First-principles data

PBEsol run on ordered In₀.₇₅Al₀.₂₅Sb (space group P2/m) finished: min. Al–1NN distance = 2.848 Å, first-shell Al bond distance (max.) = 2.872 Å
HSE06 run on ordered In₀.₁Ga₀.₁Al₀.₈As₀.₄P₀.₆ (space group Pm) finished: min. Al–1NN distance = 2.352 Å, first-shell Al bond distance (max.) = 2.466 Å
r2SCAN run on Ta2IrAl5 (space group C2/m) finished: min. Al–1NN distance = 2.760 Å, first-shell Al bond distance (max.) = 2.840 Å
r2SCAN run on NbAlLu₂O₇ (space group Cm) finished: min. Al–1NN distance = 1.775 Å, first-shell Al bond distance (max.) = 1.807 Å
r2SCAN run on PtCo2CuRuAl5 (space group Cm) finished: min. Al–1NN distance = 2.345 Å, first-shell Al bond distance (max.) = 3.060 Å
r2SCAN run on kyanite (Al₂SiO₅), biaxial ε_∥ = +1%, (001) plane (remark: doubtful: a label or description may not fit the structure that was computed) finished: min. Al–1NN distance = 1.813 Å, first-shell Al bond distance (max.) = 2.002 Å, (001) out-of-plane strain = -0.564 %
PBEsol run on AlNiPt₂Co₂ (space group C2/m) finished: min. Al–1NN distance = 2.539 Å, first-shell Al bond distance (max.) = 2.648 Å
r2SCAN run on ordered Ga₀.₅Al₀.₅N (space group Cm) finished: min. Al–1NN distance = 1.886 Å, first-shell Al bond distance (max.) = 1.910 Å
r2SCAN run on Ga₂Al₄Au₃La₃ (space group Cm) finished: min. Al–1NN distance = 2.573 Å, first-shell Al bond distance (max.) = 2.864 Å